Q: What does r2SCAN ΔSCF give for Ta_Hf-V_O in ordered Hf0.5Zr0.5O2 (Pc, monoclinic) (polar orthorhombic phase, Hf and Zr in alternate (001) planes, charge -3, on the O site with 2 Zr at 2.04 to 2.16 Å and 1 Hf at 2.13 Å, atom: Zr with 6 O at 2.20 to 2.48 Å and 1 Ta at 2.79 Å, 1.8 Å from the defect) (remark: such values missed their lab check, which had only other elements)?
A: The initial-state part of the Zr 3d shift (relative to the perfect crystal) is -1.65 eV.